DFT results

r2SCAN run on amorphous InGaZnO4 with a low mass density of 5.53 g cm⁻³, H atom (neighbours Zn at 1.67 Å (which has 4 O), Zn at 1.72 Å (4 O); nearest O at 2.24 and 2.48 Å) with the most spin in its sphere at interstitial H (charge 0; as H on metal; nearest metals Zn at 1.7 Å, Zn at 1.7 Å, Ga at 3.0 Å, Zn at 3.3 Å and In at 3.4 Å) (remark: a learned potential made the glass; the structure isn't a minimum in HSE06; this form is never the stable one in HSE06) finished: l = 0 component of the spin population in the atom's PAW augmentation sphere = 0.154 electrons
harmonic transition-state theory on r²SCAN+rVV10//rev-vdW-DF2 run on *AlHI → *AlI + *H over Mo(110) (remark: the same calculation in rev-vdW-DF2 missed its lab check on barriers) finished: log10 of the reverse rate constant in s⁻¹ at 300 °C, per site at unit coverages = 10.7
r²SCAN+rVV10 run on amorphous Ta2O5 with 4.7 OH per nm², inhibitor layer of (dimethylamino)trimethylsilane (bound by SiMe3(NMe2) + H* → SiC3H9* + C2H7N), 1.27 nm² cell (remark: this method missed its lab check on layers' densities and losses; one patch of a glass that a learned potential made; the slab has a lower form) finished: θ_sat, until sites run out or further molecules gain over 0.9 eV less than the first = 3.9 molecules per nm²
PBEsol ΔSCF on r²SCAN+rVV10 geometries run on fluorinated (-111) facet of m-HfO2 (θ_F = 18.3 nm⁻²), surface Hf atom (bonded to 3 O and 4 F, and to O of the adsorbate; 2.1 Å below the adsorbate-free surface's top heavy atom) beside intact adsorbed acetic acid, coverage 0.76 per nm² (remark: its lab check passed, but had no case like this; the surface is metastable, as it has a lower form; its calibration, in a metal, may not carry over; a bond of the surface opens; less sure for a transition metal in a compound) finished: Hf 4f7/2 binding energy (referenced to the vacuum level of the adsorbate-free surface, calibrated to one measured line) = 24.29 eV